crystal & space group & system & functional & result \\
\hline
La4RuCu3 & Pmm2 & - & PBEsol & volume 23.4 Å³/atom \\
Ti8TaWCo6 & I4/mmm & - & HSE06 & formation energy -0.04 eV/atom \\
AlGa4P2As3 & Cm & - & mBEEF & mean electron effective mass 0.11 m_e \\
WRuNiSi3(11-20) slab & R3m & 3.9 Å film & r2SCAN+rVV10 & work function 4.83 eV \\
Sc2Hf3Co2 & P-1 & - & HSE12 & density of states within about 0.4 eV of the Fermi level 0.702 states/eV per atom \\
BaLaPd2Sb2 & P-3m1 & P-on-Sb substitution, 1 in 8 & r2SCAN & substitution energy -0.16 eV \\
palmierite-type strontium orthovanadate & - & Ti-on-vanadium substitution, 1 in 4 & PBEsol & substitution energy 1.61 eV \\
Mg2ZnN2(110) slab & I4/mmm & 8.8 Å film & HSE06 & calculated band gap 1.82 eV \\